First-principles data

formula & case & method & remark & result \\
\hline
clean Ru(0001) surface & inhibitor layer of acetone (bound by acetone → C3H5O* + ½ H2), 1.57 nm² cell & RPBE//r2SCAN+rVV10 & r2SCAN+rVV10 missed its lab check on layers' densities and losses & stepwise reaction energy per added molecule for a coverage increase from 4.4 to 5.1 molecules/nm² 1.30 eV \\
clean (0001) facet of α-phase Al2O3 & ordered monolayer of the phosphonic acid C12H27O3P (R-PO(OH)2 → RPO3H* + H*, R = dodecyl, H* on a surface anion) & BEEF-vdW on rev-vdW-DF2 geometries & not checked against measurements; a small difference, which magnifies errors; at one density or more, protons moved, so the layer isn't quite the equation's product; at one density or more, includes a rearrangement of the surface & reaction energy ΔEr per molecule inserted into the monolayer (from 2.56 to 3.41 molecules/nm², negative if downhill) -2.3 eV; reaction energy ΔEr per molecule inserted into the monolayer (from 3.41 to 5.11 molecules/nm², negative if downhill) -1.9 eV \\